Simulation summary

formula  space group  case  method  remark  result
an extra O atom in amorphous TaC  -  in one cell, at the highest saddle of the easiest endless path, with nearby atoms Ta 1.95, Ta 1.96, Ta 1.99 Å away, without zero-point energy  RPBE on rescaled r2SCAN geometries  not checked against measurements; the glass itself settled at a site, which makes this unsure; a most stable site has a host atom moved to another place, and a lower one may have been missed; for H in metallic glasses such barriers are mostly above the measured ones; a learned potential made the glass  diffusion energy barrier 3.20 eV
aqueous conversion of [Ga(CHN4)(H2O)5]²⁺ (octahedral, singlet, ligand bound by 1 ring N) to [Ga(CH2N4)(OH)(H2O)4]²⁺ (octahedral, singlet, ligand bound by 1 ring N, protonated at ring N)  -  balanced by liquid water; ligand, in any protonation state: tetrazolate  ωB97M-V/SMD//B3LYP-D4 with no outer waters  not checked against measurements  change in standard Gibbs free energy at 25 °C -0.6 kJ mol⁻¹
aqueous species Zn(C3H4N2)2(H2O)4²⁺  -  octahedral, singlet, ligand bound by 2 ring N, protonated at ring N ×2; ligand, in any protonation state: pyrazole  ωB97M-V/SMD//B3LYP-D4 with no outer waters  -  intrinsic atomic orbital partial charge on zinc 1.55 e; mean intrinsic atomic orbital charge per pyrazole ligand 0.09 e; mean IAO fragment charge per aquo ligand 0.07 e; IAO partial charge of the most positively charged hydrogen atom 0.433 e
TiSi2  Fddd  Ni substituting for Ti at the (001) stacking fault, with a shift of 1/4[110], axes b < a < c  DFT (r2SCAN)  not checked against measurements  E_seg at the site nearest the fault plane, negative for binding -0.137 eV; minimum segregation energy among sites near the fault, negative if attractive -0.167 eV
gaseous Hacnac  -  name: 4-methylamino-3-penten-2-one  CCSD(T)//ωB97X-D3(BJ)  more diffuse functions might bind the anion more; the ion is at best metastable; a dipole-bound anion wouldn't show in this basis  adiabatic electron affinity (AEA) -0.37 eV
the gas-phase reaction AlMe2(CH2SiMe3) → AlMe2 + CH2SiMe3  -  -  a collision-limit estimate on PBE0-D3(BJ)  not checked against measurements  log10 of an upper bound on the high-pressure rate constant in s⁻¹ at 200 °C -17.7; log10 of an upper bound on the high-pressure rate constant in s⁻¹ at 300 °C -11.2; log10 of an upper bound on the high-pressure rate constant in s⁻¹ at 400 °C -6.5
NH3 adsorbed on Si(111)-(1×1)-F with monolayer F termination of the top Si atoms  -  coverage 0.87 per nm², intact  RPBE-D3//r2SCAN+rVV10  not checked against measurements; an idealized termination  adsorption energy, defined as E(adsorbate/surface) − E(surface) − E(free adsorbate) -0.31 eV
Mo self-diffusion along the Σ5 (310)[001] symmetric tilt grain boundary in bcc Mo  -  -  RPBE  the same calculation in r2SCAN missed its lab check  E_m of the Mo vacancy along [001] 1.13 eV; E_m of the Mo vacancy along [1-30] 1.26 eV; Mo SIA migration energy along [001] 0.09 eV; Mo SIA migration energy along [1-30] 0.95 eV
the reaction SiFI* → SiF* + I* on Si-terminated PtSi(011) (axes b < a < c)  -  -  rev-vdW-DF2  not checked against measurements  reaction energy E_rxn, non-interacting separate adsorbates -0.44 eV
W (110), bare  -  reaction C3H9Si* + H2O → C3H10OSi + H* at a full inhibitor layer of chlorotrimethylsilane (bound by SiMe3Cl → SiC3H9* + Cl*; 2.0 per nm²), 1.48 nm² cell, gas at 10 Pa  transition-state theory on r2SCAN+rVV10  this method missed its lab check on layers' densities and losses; with estimated vibrations  E_a,des of the gaseous product at 250 °C (Arrhenius) 1.22 eV; base-10 logarithm of the Arrhenius A factor for release of the gaseous product from the surface, in s⁻¹, at 250 °C 20.7; log10 of the desorption rate constant of the gaseous product in s⁻¹ at 250 °C 8.9
a shorted capacitor of wurtzite AlN (0001) between N-ended NbN(111) electrodes  -  8 cation planes thick, rock-salt NbN strained to fit the film, abrupt single-domain model  PBEsol on r2SCAN+rVV10 geometries  the same calculation in HSE06 missed its lab check; an electrode reconstructed  electron SBH at the interface on the tail side of the polarization vector 3.64 eV; E_C − E_F at the interface that the polarisation points towards 2.81 eV; depth of the valence-band maximum below the electrode Fermi level (P away from the interface) 0.55 eV; Φ_p (P pointing toward the interface) 1.38 eV
β-Si3N4(0001) terminated with 6.0 NH2 and 6.0 NH groups per nm²  -  reaction N-H* + AlCl3 → N-AlCl2* + HCl (first ligand exchange), 1.50 nm² cell  RPBE//r2SCAN+rVV10  r2SCAN+rVV10 missed its lab check on barriers; the saddle may be that of another motion  transition-state energy relative to the adsorbed state 1.50 eV; apparent activation energy (TS relative to the separated reactants) 0.15 eV; reverse activation barrier with an intermediate as starting state 0.27 eV; ΔE‡_overall, largest rise from any state to a subsequent one, desorption step included 1.52 eV
indium zinc oxide (amorphous, 1 In per 2 Zn)  -  O atom (bonded to 1 In and 3 Zn; 2.98 Å from the defect) at an O vacancy (charge 0; the missing O was bonded to 2 In and 2 Zn; nearest metals In at 2.0 Å, Zn at 2.0 Å, Zn at 2.1 Å, In at 2.4 Å and Zn at 3.4 Å)  DFT (r2SCAN)  not checked against measurements; a learned potential made the glass; it may ionize in a larger cell; with the core hole its sign may differ  O 1s binding energy shift in the initial-state approximation, relative to the O mean in the pristine film 0.12 eV; initial-state O 1s core-level binding energy shift relative to the same atom in the defect-free structure 0.34 eV
gas-phase reaction NbI5 + HCOOH → Nb(HCOO)I4 + HI  -  -  transition-state theory with Eckart tunneling on ωB97M-V//ωB97X-D3(BJ)  this method missed its lab check on rates; overstated, as the saddle lies below the reactants; another path may be far faster  log10 of the high-pressure-limit rate constant (cm³ molecule⁻¹ s⁻¹) at 100 °C -13.1; log10 of the high-pressure-limit rate constant (cm³ molecule⁻¹ s⁻¹) at 200 °C -13.4; log10 of the high-pressure-limit rate constant (cm³ molecule⁻¹ s⁻¹) at 300 °C -13.5; log10 of the high-pressure-limit rate constant (cm³ molecule⁻¹ s⁻¹) at 400 °C -13.5
the gas-phase dissociative ionization e⁻ + Co(CO)(NO)(NCMe) → Co(NO)(NCMe)⁺ (rearranged) + CO + 2 e⁻  -  NCMe: acetonitrile  ωB97M-V//ωB97X-D3(BJ)  not checked against measurements; far from the other functionals; spin-contaminated; a ground state's spin is unsure  E_th (thermochemical, 0 K) 6.99 eV
substitutional hydrogen on an oxygen site, H_O, in amorphous indium gallium zinc oxide (In:Ga:Zn = 4:1:1)  -  charge 0, with H bonded to In at 1.86 Å, In at 1.90 Å, and 2.35 Å from the nearest O  DFT (r2SCAN)  a learned potential made the glass  net atomic charge of H from Bader analysis -0.43 e